TASK run on Mg3SSe2(0 1 0) surface (Cc), 18.6 Å film finished: electron affinity = 1.7 eV
GGA-PBEsol run on Ga2AsSb(1 1 0) surface (Pmn21), 8.1 Å film finished: electron affinity = 4.1 eV